Computed values

formula; symmetry; method; density [g/cm³]; mean distance to the nearest neighbour [Å]; lattice constant a [Å]; lattice constant c [Å]; mean distance from the Pb site to its 4 nearest neighbours [Å]
trigonal Sn3Pb3Si2; #156; GGA-PBE; 6.199; 2.795; 4.577; 15.27; 2.840